wurtzite BeO in P63mc, at 2 GPa by DFT (r2SCAN) (remark: without LO-TO splitting) → highest phonon wavenumber at q = 0 (without LO–TO splitting) 896 1/cm [experiment: BeO (bromellite, P63mc) at ambient pressure: highest zone-centre phonon = 1097 cm⁻¹ (Raman)]
Ge6SiO8 in No. 216 by LAK → strong-absorption onset (α = 10 μm⁻¹) 3.785 eV, reflectivity R(λ = 589 nm) 13.40 %, RI at 589 nm 2.155, absorption index k at 589 nm 0.000, RI at 193 nm 2.013, absorption index k at 193 nm 1.076